Crystal & System & Theory & Remark & Cu 2p3/2 BE (vs. E$_{F}$, one-point calibration to experiment) [eV] & Cu 2p3/2 binding energy shift relative to the substrate peak [eV] \\
\hline
adsorbate-free Cu(111) & surface Cu atom (bonded to H and 9 Cu; level with the adsorbate-free surface's top heavy atom; one of 2 alike) beside the adsorbed product of the step N2H4 → NHNH2* + H* (N2H4 dissociates at a bond to H), surface concentration Γ = 1.14 nm⁻² & PBEsol ΔSCF on r²SCAN+rVV10 geometries & the product may have lower forms & 932.76 & -0.05 \\